compound, space group, functional, ε(0)
LaO(NO3), Pcca, r2SCAN and r2SCAN+rVV10, 10.6
Ag(BF4)2, C2/m, r2SCAN+rVV10 and HSE06, 5.4
Be4TeO7, F-43m, r²SCAN, 7.1
CaLaCrVO6, Pc, r2SCAN+U and HSE06, 27.2
MgAs2, I4122, r²SCAN, 12.9
BiZrO4, P-1, r²SCAN, 29.4
Sr3MoO6, R-3, r²SCAN, 14.7
Zn3In2Se6, R3, r2SCAN and r2SCAN+rVV10, 10.2
Cu2MgSnS4, I-42m, r²SCAN, 10.0
MnPdO4, C2/m, r2SCAN+U+rVV10 and HSE06, 13.3
Sr2Bi2O2S3, C2/m, r²SCAN, 50.7
K2ZnSi2O6, C2221, r²SCAN, 7.5